Computed values

* zinc-blende GaAs in F-43m, Mg on Ga's site next to a vacancy of Ga, charge -2, atom: Mg with 4 As at 2.55 to 2.73 Å, part of the defect: r2SCAN ΔSCF (remark: such values missed their lab check, which had only other elements; one k-point can split like atoms by about 0.3 eV; the frozen core may make Mg's shifts 10 to 20% too large) core-level Mg 2p binding-energy shift (relative to Mg on Ga's site at charge -1) 0.41 eV, initial-state part of the Mg 2p shift (relative to Mg on Ga's site at charge -1) 0.52 eV, final-state (screening) part of the Mg 2p shift (relative to Mg on Ga's site at charge -1) -0.11 eV
* β-gallium(III) oxide, O-site Cl complexed with Ga-site Mg, charge 0, on the Ga site with 6 O at 1.94 to 2.07 Å and the O site with 3 Ga at 1.84 to 1.94 Å, atom: Mg with 5 O at 1.96 to 2.14 Å and 1 Cl at 2.40 Å, part of the defect: PBEsol ΔSCF on r2SCAN geometries (remark: such values missed their lab check, which had only other elements; the frozen core may make Mg's shifts 10 to 20% too large) core-level Mg 2p binding-energy shift (relative to Mg on Ga's site at charge -1) 0.63 eV
* MgO (magnesium oxide), Mg-site B complexed with a Mg vacancy defect, charge -1, atom: Mg with 6 O at 2.02 to 2.53 Å, 3.9 Å from the defect: HSE06 ΔSCF on r2SCAN geometries (remark: such values missed their lab check, which had only other elements; the frozen core may make Mg's shifts 10 to 20% too large) core-level Mg 2p binding-energy shift (relative to the perfect crystal) 0.20 eV
* monoclinic hafnia, Hf-site Mg complexed with Hf-site W, charge 0, atom: Mg with 7 O at 2.04 to 2.38 Å, part of the defect: r2SCAN ΔSCF (remark: such values missed their lab check, which had only other elements; the frozen core may make Mg's shifts 10 to 20% too large) core-level Mg 2p binding-energy shift (relative to Mg on Hf's site at charge -2) 0.62 eV, initial-state part of the Mg 2p shift (relative to Mg on Hf's site at charge -2) 0.62 eV, final-state (screening) part of the Mg 2p shift (relative to Mg on Hf's site at charge -2) 0.00 eV